DFT results

Q: What does r2SCAN meta-GGA give for Zn₃Ag₆Ba₂ (#189)?
A: The quadrupole coupling size (Zn) is 10.8 MHz and the highest NQR line (Zn) is 2.98 MHz.